DFT results

Q: What does PET-MAD-S 1.6 (machine-learned potential) give for ordered In0.25Ga0.5Al0.25P (space group P-42m)?
A: The atomic volume is 22 Å³ per atom.

Q: What does PBE0 give for CuLaO2 (space group P63/mmc) ((0001)-plane biaxial strain: -0.5%)?
A: The calculated band gap Eg is 4.7 eV.